HSE06 ΔSCF on r2SCAN+rVV10 geometries predicts that a surface Si atom (bonded to 3 O, and to O of the adsorbate; 1.6 Å below the adsorbate-free surface's top heavy atom) beside reacted Hf(OMe)4 (split into C3H9HfO3 (on O and Si) and CH3O (on Si)) on dried amorphous SiO2, with strained, exposed Si and 1.4 free OH per nm² (coverage 0.69 per nm²) (remark: its lab check passed, but had no case like this; one small patch, and a learned potential made the glass; the surface is metastable, as it has a lower form; other products may be lower) has a Si 2p3/2 BE (vs. E_vac of the adsorbate-free surface, one-point calibration to experiment) of 109.75 eV and a ΔE_B(Si 2p3/2) relative to the substrate line of 0.90 eV.
HISS gives a vacancy of N in beta-Si3N4 in P63/m (on the N site with 3 Si neighbours at a mean 1.74 Å, net spin 0 μB at charge -1 and 1 μB at charge -2, in a metastable form at charge -2) (remark: such values missed their lab check) a luminescence band width at 0 K for capture of a hole by the defect with charge -2 of 0.64 eV.
r2SCAN+rVV10 predicts that polar orthorhombic (Pca21) Hf0.5Zr0.5O2 with Gd on 6.25% of the cation sites and compensating vacancies on 1.56% of the O sites (ε = -1% (biaxial), (001) film, Hf15Zr15Gd2O63 SQS supercell, uniform P reversal along the tetragonal-mediated path) (remark: 4f levels left out) has a V‡ per cation site of 33.49 Å³ and a calculated band gap E_g (at the transition state) of 4.10 eV.
transition-state theory on CCSD(T)//PBE0-D3(BJ) gives the gas-phase reaction Se(NEt2)2 → SeH(NEt2) + EtN=CHMe (remark: not checked against measurements) a decadic logarithm of k∞ in s⁻¹ at a temperature of 200 °C of -8.1, a decadic logarithm of k∞ in s⁻¹ at a temperature of 300 °C of -4.4 and a decadic logarithm of k∞ in s⁻¹ at a temperature of 400 °C of -1.7.
rev-vdW-DF2 predicts that the reaction Rh(cod)(Cp)* → Rh(cyclo[CCHCHCHCH])(cod)* + H* on Rh(111) precovered with 5.7 NH per nm² (1.57 nm² cell, cod: 1,5-cyclooctadiene) has a carbon-hydrogen distance in the activated complex (bond being broken) of 1.58 Å, a ν_imag of the transition state (magnitude, slab frozen) of 741 1/cm, a net adsorbate charge at the transition state from Bader analysis of -0.15 e and a ΔE_ZPE‡ for the forward reaction of -0.21 eV.
LDA gives CaHfO3 perovskite (P21/m phase, (001) film, biaxial strain of +3%, a ≤ b in pseudocubic notation) (remark: the same calculation in PBEsol on the r2SCAN+rVV10 structure missed its lab check) an a-axis high-frequency permittivity ε_∞ of 4.50, an ε_∞ (E ∥ b) of 4.45 and a high-frequency dielectric constant along c of 4.44.
RPBE + harmonic transition-state theory on rescaled r2SCAN geometries and vibrations gives H_i migration in OsAl in Pm-3m (ignoring quantum-mechanical tunneling) (remark: not checked against measurements) a log₁₀[D(100 °C)/(m² s⁻¹)] of -9.5, a log₁₀[D(400 °C)/(m² s⁻¹)] of -8.2, a log₁₀[D(800 °C)/(m² s⁻¹)] of -7.6, a diffusion activation energy Q (from the slope of the Arrhenius plot at 400 °C) of 0.22 eV and a log10 D_0 (D_0 in m²/s, T = 400 °C) of -6.5.
r2SCAN+rVV10 predicts that the ligand transfer F* + SiCl2(CH3)2 → Cl* + SiFCl(CH3)2, which hands Cl to the added Hf atom (originally bonded to 6 F) on (100) HfF4 with one additional HfF4 unit (1.52 nm² supercell) (remark: this method missed its lab check on barriers) has an intrinsic barrier from the adsorbed state of 0.65 eV, an energy of the transition state relative to the isolated reactants of -0.05 eV, an E_TS − E_products(ads) of 0.99 eV and an overall energy barrier, desorption included (largest energy rise from any state to any later state) of 0.83 eV.
HSE06 predicts that La7Ni16 in I-42m (r2SCAN structure) has a Fermi velocity averaged over the Fermi surface of 2.63 ×10⁵ m/s.
harmonic transition-state theory on rev-vdW-DF2 predicts that CH3CH* + O* -> CH2CH* + OH* on Co (0001) (remark: this method missed its lab check on barriers) has a log10 of the site-normalized forward rate constant in s⁻¹ at unit coverages, 200 °C of 1.3, a log10 of the site-normalized forward rate constant in s⁻¹ at unit coverages, 300 °C of 3.3, a log10 of the site-normalized forward rate constant in s⁻¹ at unit coverages, 400 °C of 4.7 and a log10 of the reverse rate constant in s⁻¹ at 300 °C, per site at unit coverages of 4.9.
optB88-vdW//r2SCAN+rVV10 gives the reaction Hf(OtBu)4 → Hf(OtBu)3* + OtBu* (Hf(OtBu)4 = tetrakis(tert-butoxo)hafnium) at a full inhibitor layer of butanal (bound by butanal → C4H7O* + ½ H2; 4.0 per nm²), less one molecule per cell, on clean W(110) surface (surface cell area 1.48 nm²) (remark: not checked against measurements) an adsorbed-product state energy with respect to the isolated reactants of 0.00 eV.
LAK on r2SCAN geometries predicts that an In atom (neighbours O at 2.05, 2.09, 2.13, 2.17 and 2.21 Å; nearest metal Zn at 3.03 Å; 4.07 Å from the defect) at an O vacancy (charge +1; the missing O was bonded to 3 In and 1 Zn; nearest metals Zn at 1.9 Å, In at 2.1 Å, In at 2.4 Å, In at 2.7 Å and Zn at 3.6 Å) in amorphous In-Ga-Zn oxide (In:Ga:Zn = 1:1:2) (remark: not checked against measurements; a learned potential made the glass; it may ionize in a larger cell; the isotropic part lacks core polarization; this form is never the stable one in HSE06) has a ¹¹⁵In Fermi contact hyperfine coupling of 222 MHz, a smallest-magnitude principal value of the ¹¹⁵In hyperfine tensor of 218 MHz, a ¹¹⁵In hyperfine interaction along the principal axis of second-strongest coupling of 218 MHz and an A_max(¹¹⁵In) (hyperfine principal value of largest magnitude) of 229 MHz.
ωB97M-V/SMD//B3LYP-D4 gives the Ge–Si bond-breaking reaction of water with Ge(SiH3)(OH)2-SiH3 (a cluster mimicking SiGe) promoted by F⁻(aq) (extra explicit waters: 3, etchant: 1 M, mechanism: associative) (remark: this method missed its lab check; ωB97M-V's barriers for Ge and SiGe are far above those from measured etch rates) an activation free energy at 25 °C (largest rise from the reactants or any earlier minimum) of 133.2 kJ mol⁻¹, a log10 of the Eyring rate constant per bond (s⁻¹) at 25 °C and 1 M etchant of -10.5 and a log10 k_Eyring (second order, per bond, k in L mol⁻¹ s⁻¹, dilute limit, 25 °C) of -10.5.
RPBE//rev-vdW-DF2 predicts that the elementary step *CNH → *CN + *H on the Si/Ti-terminated (131) facet of TiSi2 (C54 structure, a < b < c) has an activation barrier relative to the adsorbed reactant of 1.00 eV.
scalar-relativistic r2SCAN gives a free pair of neutral hafnium and tantalum atoms (lowest unrestricted SCF solution located) a net number of unpaired spins at a separation of 0.4 Å of 1, a net number of unpaired spins at a separation of 0.45 Å of 5, a net number of unpaired spins at a separation of 0.5 Å of 1, a net number of unpaired spins at a separation of 0.6 Å of 1, a net number of unpaired spins at a separation of 0.7 Å of 1 and a net number of unpaired spins at a separation of 0.8 Å of 1.
r2SCAN predicts that B2 MgAu has a unit-cell edge length a of 3.2705 Å. Experiment gives it a = 3.266 Å (CsCl type (B2)).
r2SCAN predicts that Sb on N's site at the intrinsic stacking fault on (111) in GaN in F-43m (charge 0) has a Q_Bader(Sb), site nearest the fault plane of -0.71 e, a nearest-neighbour distance of Sb at the site closest to the fault plane of 2.369 Å, a Q_Bader(Sb), far from the fault of -0.67 e, a Sb nearest-neighbour distance far from the fault plane of 2.363 Å and a relaxation volume far from the fault of 24.5 Å³.
r2SCAN predicts that an In atom (bonded to 6 O; 3.38 Å from the defect) at an O vacancy holding one H (charge +1; as H on metal; the missing O was bonded to 1 In, 1 Ga and 1 Zn; nearest metals In at 1.9 Å, Ga at 2.3 Å, Zn at 2.4 Å, In at 2.8 Å and In at 3.4 Å) in InGaZnO4 in the amorphous state (remark: not checked against measurements; a learned potential made the glass; without the cell's charged background, about 0.2 eV higher per unit of positive charge; with the core hole its sign may differ) has a ΔE_B(In 1s, initial state) with respect to the pristine-film In average of -0.02 eV and an initial-state contribution to the In 1s binding energy shift, referenced to the same atom with no defect present of 0.18 eV.
PBE0-D3(BJ)//ωB97X-D3(BJ) predicts that the gas-phase dissociative electron attachment e⁻ + SiF3(hfac) → SiF3 + hfac⁻ (hfac: hexafluoroacetylacetonato) (remark: not checked against measurements) has a thermodynamic threshold energy at 0 K of 0.46 eV.
CCSD(T)//ωB97X-D3(BJ) gives the gas-phase electron-impact dissociative ionization MnI(CO)2 + e⁻ → CO⁺ + MnI(CO) + 2e⁻ (remark: not checked against measurements; spin-contaminated) a thermodynamic threshold energy at 0 K of 14.69 eV.
transition-state theory with Eckart tunneling on PW6B95-D3(BJ)//ωB97X-D3(BJ) predicts that the gas-phase ligand exchange SiH3N(CH3)2 + SiH3N(CH3)2 → SiH2(N(CH3)2)2 + SiH4 (remark: not checked against measurements) has a log₁₀[k_∞(100 °C)/(cm³ molec⁻¹ s⁻¹)] of -26.1, a log₁₀[k_∞(200 °C)/(cm³ molec⁻¹ s⁻¹)] of -24.0, a log₁₀[k_∞(300 °C)/(cm³ molec⁻¹ s⁻¹)] of -22.7 and a log₁₀[k_∞(400 °C)/(cm³ molec⁻¹ s⁻¹)] of -21.7.
HSE06 on r2SCAN geometries predicts that an In atom (bonded to 6 O; 2.71 Å from the defect) at interstitial H (charge +1; as a hydroxyl; nearest metals Zn at 2.3 Å, Zn at 2.5 Å, In at 2.5 Å, In at 2.7 Å and In at 2.9 Å) in amorphous 5:1:6 indium-gallium-zinc oxide (remark: such values missed their lab check, which had only other elements; a learned potential made the glass) has a C_Q (e²qQ/h) of ¹¹⁵In of 167 MHz.
vdW-DF2 gives EtNH2 adsorbed on Ir(111), with a quarter layer of O in fcc hollows (2×2) (molecularly adsorbed at 0.98 per nm²) a shortest N-Ir bond length between adsorbate and surface of 2.25 Å.
RPBE//rev-vdW-DF2 predicts that the reaction N2* → 2 N* on Si-terminated tetragonal MoSi2(112) precovered with 16.9 Si per nm² (supercell area of 1.24 nm²) (remark: the layer has a lower arrangement that the search missed; the surface itself rearranges; counts from the reactant's rearranged layer) has a transition-state energy relative to the gas-phase reactant of 1.11 eV and a difference in gas-referenced transition-state energy between the covered and clean surfaces (covered − clean) of -0.58 eV.
transition-state theory on r2SCAN+rVV10 predicts that the etch step (*Si)3SiH + HF(g) + H2O(g) → (*Si)3SiF + H2(g) + H2O(g) (HF replacing H, with H2O as the proton's relay) on Si(111):H with one H per top Si (1.15 nm² supercell) (remark: this method missed its lab check on barriers) has a log10(k/s⁻¹) from the adsorbed state at 25 °C of -7.0, a log10(k/s⁻¹) from the adsorbed state at 250 °C of 0.4 and a log10(k/s⁻¹) from the adsorbed state at 600 °C of 4.3.
transition-state theory on rev-vdW-DF2//r2SCAN+rVV10 predicts that the reaction Hf(NMe2)4 → C8H23HfN4* + H* (by C-H scission; Hf(NMe2)4 = tetrakis(dimethylamido)hafnium) at a full inhibitor layer of thiophene (bound by thiophene → C4H3S* + ½ H2; 4.7 per nm²), less one molecule per cell, on clean Cu(111) surface (10 Pa gas pressure, 1.48 nm² cell) (remark: not checked against measurements; a product has no bond to the surface, and might desorb; with estimated vibrations) has a common logarithm of the rate coefficient for the reverse process (per second) at 250 °C of 9.3.
ωB97X-D3(BJ) predicts that the transition state of the gas-phase abstraction Pt(CH3)3Cp + H → Pt(CH2)(CH3)2Cp + H2 (doublet-state reaction) has a length of the breaking C–H bond of 1.36 Å, a Mayer bond order of the breaking C–H bond of 0.48, a length of the forming H–H bond of 0.95 Å and a forming-bond H-H bond order (Mayer) of 0.47.
r2SCAN + T-matrix and Boltzmann transport gives Al on Si's site in 3C-SiC in F-43m (charge -1, no free-carrier scattering, 1e20 defects/cm³) (remark: this method missed its lab check on dopants that give free carriers; the defect's scattering is probably a little low) a κ_L at 200 K of 787 W/mK, a κ_L at 400 K of 306 W/mK and a κ_L at 600 K of 191 W/mK.
RPBE//rev-vdW-DF2 predicts that Ru(CH2CHCHCH)(PhEt) adsorbed on Ru(10-15) (PhEt: ethylbenzene) (remark: the same calculation in rev-vdW-DF2 missed its lab check) has a formation energy w.r.t. Ru(s) + CH4(g) + H2(g) of 12.19 eV.
B3LYP-D4/C-PCM with no outer waters predicts that aqueous [Ca(C6H4O2)(H2O)6] (capped octahedral, singlet, ligand bound by 1 phenolic O; ligand, in any protonation state: catecholate) has a bond length from Ca to the ligand's phenolic O of 2.274 Å, a length of the shortest Ca–OH₂ bond of 2.415 Å and a longest Ca–O(H2O) bond of 2.612 Å.
PBEsol on r2SCAN+rVV10 geometries predicts that Be-doped rock-salt MgO (2 Be replacing Mg in 16 formula units) (one quasi-random cell, (001) film at 0% biaxial strain, space group Cm, pseudocubic axes a ≤ b) (remark: this method missed its lab check) has an a-axis high-frequency permittivity ε_∞ of 3.18, an ε_∞ (E ∥ b) of 3.20 and a high-frequency dielectric constant along c of 3.18.
PBE0-D3(BJ) gives gaseous Ta(NEt)(OMe)3 a Ta-L bond length (L bound through N) of 1.767 Å, a Ta-L bond length (L bound through O) of 1.894 Å, an IAO atomic charge at the Ta centre of 1.62 e and a central-atom Ta charge from Bader charge analysis of 2.75 e.